First-principles data

Within rev-vdW-DF2, SiH3 adsorbed on Si-terminated tetragonal WSi2(112) precovered with 7.2 Si per nm² (1.24 nm² cell) (remark: the surface itself rearranges) is found to have a d_min(Si_ads-Si_surf) of 2.35 Å and a longest Si-H bond length in the adsorbate of 1.50 Å.